crystal, symmetry, case, functional, remark, result
La₄CaN₄, I4/m, "(1 0 1)-oriented surface, 8.9 Å thick film", r²SCAN+SOC, doubtful: it includes the strain energy of another functional's geometry, γ_surf 0.67 J/m²
CrPO₅, Cc, "vanadium replacing chromium, 1 of 4 replaced", WC, doubtful: it includes the strain energy of another functional's geometry, substitution energy -2.25 eV
Cu₂STe, P4mm, "sheet, 1-layer-thick film", r²SCAN+D3(BJ), doubtful, E_vac − E_F 6.31 eV
Fe₆MnGe₆, P6/mmm, -, r2SCAN, doubtful, V/N 13.6 Å³/atom
Al₂BiLaO₆, Imm2, -, DD-RSH-CAM, -, calculated largest energy gap near the Fermi level 5.614 eV; calculated E_gap (HOMO-LUMO) 5.614 eV
Co₂Fe₃Mn₂, C2/m, -, MEAM (force field), -, V/N 11.7 Å³/atom
β-HgS, F-43m, "Zn substituting for Hg, 12.5% Zn", r2SCAN, -, unit-cell edge length a 5.859 Å; mean dopant-site bond length (CN = 4) 2.383 Å; relative change in mean atomic volume -3.475 %
Li₈N₂Te, I4₁md, "chlorine replacing tellurium (Cl_Te), 1 of 4 replaced", r2SCAN, doubtful: the result may have an error that comes from the set-up or the analysis, mean dopant-site bond length (CN = 12) 2.974 Å
InCaCsBr₆, P312, "rubidium replacing cesium (Rb_Cs), 1 of 6 replaced", SG4, doubtful: it includes the strain energy of another functional's geometry, substitution energy 0.20 eV
CoCl₃, C2/m, -, HSE06, doubtful, directionally averaged hole effective mass (harmonic mean) 2.039 m_e
Ge₅Si₁₁, P3m1, "neutral germanium vacancy defect (Vac_Ge) (site 2 of 5), 64-atom supercell", r2SCAN, -, "avg. 1NN radial relaxation around the defect (+ outward, − inward) -0.093 Å; largest host-atom relaxation distance 0.211 Å"
Cu3Sn, P63/mmc, "Hf substituting for Sn, 1 in 6", r2SCAN, -, electronic DOS in a window of about ±0.4 eV centered on the Fermi energy 0.295 states/eV per atom
CoIr₅, Pm, -, r2SCAN, -, net magnetic moment μ 0.46 μB per atom
CaC2-type BaO₂, -, "(1 0 0)-oriented surface, 9.4 Å thick film", HSE06, -, ionization energy 4.05 eV
full-Heusler Co₂FeGe, -, "bismuth replacing cobalt (Bi_Co), 1 of 16 replaced", PBEsol, -, substitution energy 5.13 eV
La₄Ca₂As₃N₂, I4/mmm, "neutral interstitial oxygen atom (Oᵢ), 33-atom supercell", LDA, -, electronic DOS in a window of about ±0.4 eV centered on the Fermi energy 0.142 states/eV per atom
IrRuMo₄WTa, Pmm2, -, PBEsol, -, bulk modulus B 295 GPa
W₃TaS₇Se, Pm, "phosphorus replacing sulfur (P_S) (site 5 of 7), 1 of 28 replaced", r²SCAN+D3(BJ), -, unit-cell edge length a 5.593 Å; length of lattice vector b 3.225 Å; cell parameter along the c axis 12.36 Å; mean dopant-site bond length (CN = 3) 2.433 Å; relative change in mean atomic volume -0.083 %
PdV₄, Fmmm, -, r2SCAN, -, ΔE_f -0.10 eV atom⁻¹
HfS2, R-3m, -, optB88-vdW, -, effective mass of electrons 0.44 m_e
NaCr3O8, C2/m, "P substituting for O (site 3 of 3), 1 in 24", r2SCAN, doubtful, substitution energy 5.11 eV
MnRbI₃, P-1, -, LDA, -, largest local magnetic moment (spin contribution) 4.459 Bohr magnetons
Bi₃Pd₁₂Pt, P4/mmm, "neutral palladium vacancy defect (Vac_Pd) (site 3 of 5), 32-atom supercell", WC, -, electronic DOS in a window of about ±0.4 eV centered on the Fermi energy 0.777 states/eV per atom
ZnBa₂O₃, C2/c, -, BEEF-vdW, doubtful: it includes the strain energy of another functional's geometry, ΔE_f -2.32 eV atom⁻¹
Ni₂CoFe₂Mn, P4mm, "(1 1 0)-oriented surface, 6.9 Å thick film", MEAM (force field), -, γ_surf 2.00 J/m²
LaK₃F₆, C2/m, -, HISS+SOC, doubtful, directionally averaged hole effective mass (harmonic mean) 6.125 m_e
β-PtO₂, -, "aluminum replacing platinum (Al_Pt), 1 of 8 replaced", LDA, doubtful, total magnetic moment per cell 0.002 Bohr magnetons; largest local magnetic moment (spin contribution) 0.000 Bohr magnetons
AlGa₄P₃Sb₂, Cm, "(0 1 0)-oriented surface, 8.1 Å thick film", HSE06, -, average nearest-neighbour interatomic distance 2.400 Å; film thickness t from the outermost nuclear positions 7.026 Å; minimum distance between any two atoms 2.317 Å
Sn2Ge4TeS5, Pm, -, TM, doubtful: it includes the strain energy of another functional's geometry, excess enthalpy over a mechanical mixture of P21/m SnGe₂Te₃ and P21/m SnGe₂S₃ 26.66 meV per atom
Zn₃HgS₄, Pm, "neutral sulfur vacancy defect (Vac_S) (site 4 of 4), 32-site supercell, all Δμ = 0 relative to the elemental phases", r2SCAN, -, E_form 1.44 eV
ZrIBr₂, Ama2, "tellurium replacing iodine (Te_I), 1 of 8 replaced", TM, doubtful: it includes the strain energy of another functional's geometry, substitution energy 0.43 eV
VIn₂O₅, Cmcm, "(0 0 1)-oriented surface, 15.4 Å thick film", HSE06, -, calculated electronic band gap 2.08 eV